compound; space group; system; theory; wire-grid extinction ratio at 248 nm [dB]; wire-grid transmittance at 248 nm [%]
FeTi2(PO4)3; R-3c; -; Meep, on r2SCAN+U with the gap of HSE06; 10.9; 62
NiGaAlO4; Imma; gap: G0W0, wavelength: 248, period: 100, width: 30, height: 150; Meep, on r2SCAN with the gap of VASP's G0W0 from r2SCAN; 5.8; 78
Fe13Ti7O30; P1; gap: HSE06, wavelength: 248, period: 100, width: 30, height: 150; Meep, on r2SCAN+U with the gap of HSE06; 23.3; 50
Th2Pd2In; P4/mbm; -; Meep, on r2SCAN; 31.2; 45
Ag2CuFeO4; P2/m; gap: own, wavelength: 248, period: 100, width: 30, height: 150; Meep, on r2SCAN+U; 27.4; 45
HfZnAl2; Cmcm; -; Meep, on r2SCAN; 28.6; 55
Cu2NiSnO4; P2/m; gap: G0W0, wavelength: 248, period: 100, width: 30, height: 150; Meep, on r2SCAN with the gap of VASP's G0W0 from r2SCAN; 36.9; 44
Fe2Pt5; C2/c; -; Meep, on r2SCAN; 22.1; 46
V2FeB2; P4/mbm; -; Meep, on r2SCAN; 31.5; 47
K2Cu2Te5; Cmcm; -; Meep, on r2SCAN+rVV10; 34.4; 44
K2NiF4-type K2CoF4; I4/mmm; -; Meep, on r2SCAN with the gap of HSE06; -0.1; 98
V3O7(OH); P21/m; -; Meep, on r2SCAN+U with the gap of HSE06; 26.7; 47
Mn2FeAl3; P4/mmm; -; Meep, on r2SCAN; 33.5; 44
PbGe3Te4; R3m; -; Meep, on r2SCAN+rVV10 with the gap of HSE06; 19.9; 48
SnVO4; Cmmm; -; Meep, on r2SCAN with the gap of HSE06; 18.4; 50
Ni7Zn6Ge2; Fd-3m; -; Meep, on r2SCAN; 28.7; 46
Ca4Fe9O17; P1; -; Meep, on r2SCAN+U with the gap of HSE06; 17.3; 56
DyFeO3 orthoferrite; -; -; Meep, on r2SCAN+U with the gap of HSE06; 25.4; 45
ullmannite-type PdSbS; P213; -; Meep, on r2SCAN+rVV10; 24.5; 44
Pu2AlSi2; Immm; -; Meep, on r2SCAN; 31.4; 46
Bi3O2S3; I4/mmm; gap: G0W0, wavelength: 248, period: 100, width: 30, height: 150; Meep, on r2SCAN+rVV10 with the gap of G0W0 from r2SCAN; 43.3; 39
Pb2TeSe; R-3m; -; Meep, on r2SCAN with the gap of HSE06; 15.1; 45
rhombohedral GeSe; -; gap: own, wavelength: 248, period: 100, width: 30, height: 150; Meep, on r2SCAN+D4; 25.4; 51
In7Ge2; P-31m; -; Meep, on r2SCAN; 15.5; 56
Sc3IrC4; C2/m; -; Meep, on r2SCAN; 32.7; 44
TiVO4; Cmmm; gap: HSE06, wavelength: 248, period: 100, width: 30, height: 225; Meep, on r2SCAN+U with the gap of HSE06; 62.9; 25
black orthorhombic CsPbI3; -; -; Meep, on r2SCAN+rVV10 with the gap of HSE06; 11.2; 45
Sr3LaMn2O8; Amm2; -; Meep, on r2SCAN; 17.1; 54
Fe4Pt; I4/m; -; Meep, on r2SCAN; 21.7; 47
VAl; P4/mmm; -; Meep, on r2SCAN; 27.1; 44
NiWO4; P2/c; -; Meep, on r2SCAN+U with the gap of HSE06; 23.4; 42
FeCo5Ga2; I4/mmm; -; Meep, on r2SCAN; 23.4; 44